Simulation summary

DFT (PBEsol) gives ordered Sc0.5In0.5N (space group P4/mmm) (1/1 SL) an E_f of -0.88 eV/atom. r2SCAN+rVV10 predicts that Hf2Ir (space group I4/mcm) (remark: doubtful: it includes the strain energy of another functional's geometry) has an E_f of -0.74 eV/atom. DFT (PBEsol) gives ordered InP0.5As0.5 (space group P-4m2) an E_f of -0.20 eV/atom. PET-OMAD-S (machine-learned potential) gives ScTi2B6 (space group R-3m) an E_f of -1.05 eV/atom. DFT (r2SCAN) predicts that ordered Ta0.5Nb0.5Mo (space group Cmm2) has an E_f of -0.07 eV/atom. AM05 predicts that IrScSi3 (space group I4mm) has an E_f of -0.70 eV/atom. DFT (LDA) gives TiHfCP (space group P4/mmm) an E_f of -0.72 eV/atom. DFT (r2SCAN) gives WNbC2 (space group P-6m2) an E_f of -0.24 eV/atom.